F-covered Si(100) at 6.8 F atoms/nm², starting from the clean p(2×2) buckled-dimer surface (simulation cell with a 1.18 nm² cross-section parallel to the surface) was studied in r2SCAN+rVV10, where its number of severed backbonds in the slab cell equals 0.0.
Within r2SCAN+rVV10, the Al(110) surface carrying 2.2 adsorbed oxygen atoms per nm², with no termination before adsorption (simulation cell with a 0.90 nm² cross-section parallel to the surface) is found to have a number of severed backbonds in the slab cell of 0.0.
the surface of amorphous InGaZnO4, initially clean, with HCl adsorbed at an areal density of 12.0 nm⁻² (simulation cell with a 1.16 nm² cross-section parallel to the surface) was studied in r2SCAN+rVV10 (remark: a rebuilt layer, which a real surface needn't reach; one patch of a glass that a learned potential made), where its number of severed backbonds in the slab cell equals 20.
Within r2SCAN+rVV10, HCl-adsorbed InP(110) (surface density 6.1 HCl nm⁻², no preadsorbed species) (simulation cell with a 1.47 nm² cross-section parallel to the surface) (remark: a rebuilt layer, which a real surface needn't reach) is found to have a number of severed backbonds in the slab cell of 4.
Within r2SCAN+rVV10, a rearranged form of bare β-Si3N4(0001), after replacing 5.3 N per nm² by 3 F each (1.50 nm² cell) (remark: a rebuilt layer, which a real surface needn't reach) is found to have a number of severed backbonds in the slab cell of 3.
Within r2SCAN+rVV10, initially bare AlN(10-10), after replacing 1.1 N per nm² by 3 F each (0.93 nm² cell) is found to have a number of severed backbonds in the slab cell of 0.0.
α-cristobalite SiO2(101) with 4.9 × 10^14 cm⁻² single silanols, after adsorbing 1.2 × 10^14 cm⁻² HCl (simulation cell with a 1.63 nm² cross-section parallel to the surface) was studied in r2SCAN+rVV10, where its number of severed backbonds in the slab cell equals 0.0.
Within r2SCAN+rVV10, iodine-modified NiSi(010) (initially bare, 3.5 adsorbed I/nm², Pnma indexing with b as the smallest lattice constant) (simulation cell with a 1.13 nm² cross-section parallel to the surface) (remark: a rebuilt layer, which a real surface needn't reach; the starting surface has a lower form) is found to have a number of severed backbonds in the slab cell of 2.
Within r2SCAN+rVV10, the Cu(100) surface carrying 15.8 adsorbed chlorine atoms per nm², with no termination before adsorption (simulation cell with a 1.01 nm² cross-section parallel to the surface) (remark: a rebuilt layer, which a real surface needn't reach) is found to have a number of severed backbonds in the slab cell of 43.
Within r2SCAN+rVV10, initially bare monoclinic HfO2(-111), after replacing 0.8 O per nm² by 2 Cl each (1.31 nm² cell) is found to have a number of severed backbonds in the slab cell of 0.0.
Within r2SCAN+rVV10, TiN(111), with a full layer of O in the places of the next N, after adsorbing 3.2 Cl per nm² (simulation cell with a 0.93 nm² cross-section parallel to the surface) (remark: a rebuilt layer, which a real surface needn't reach) is found to have a number of severed backbonds in the slab cell of 9.
Within r2SCAN+rVV10, an initially adsorbate-free β-Ga2O3(010) surface in a rearranged configuration, at an adsorbed HF loading of 15.3/nm² (simulation cell with a 1.37 nm² cross-section parallel to the surface) (remark: a rebuilt layer, which a real surface needn't reach) is found to have a number of severed backbonds in the slab cell of 19.
fluorinated wurtzite-type ZnO(10-10) (restructured, F-bearing) after a surface HF uptake of 0.7 molecules/nm² (simulation cell with a 1.34 nm² cross-section parallel to the surface) was studied in r2SCAN+rVV10 (remark: a rebuilt layer, which a real surface needn't reach), where its number of severed backbonds in the slab cell equals 4.
the Mo(100) surface carrying 2.5 adsorbed fluorine atoms per nm², with no termination before adsorption (simulation cell with a 0.79 nm² cross-section parallel to the surface) was studied in r2SCAN+rVV10 (remark: a rebuilt layer, which a real surface needn't reach; r2SCAN+rVV10's magnetism here may be an artefact), where its number of severed backbonds in the slab cell equals 3.
a rearranged form of bare C54-TiSi2(001), after adsorbing 5.1 Cl per nm² (1.57 nm² cell) was studied in r2SCAN+rVV10 (remark: a rebuilt layer, which a real surface needn't reach), where its number of severed backbonds in the slab cell equals 15.
the W(110) surface carrying 21.2 adsorbed oxygen atoms per nm², with no termination before adsorption (simulation cell with a 0.85 nm² cross-section parallel to the surface) was studied in r2SCAN+rVV10 (remark: a rebuilt layer, which a real surface needn't reach; this coverage is unstable against its neighbours, or a lower structure was missed), where its number of severed backbonds in the slab cell equals 10.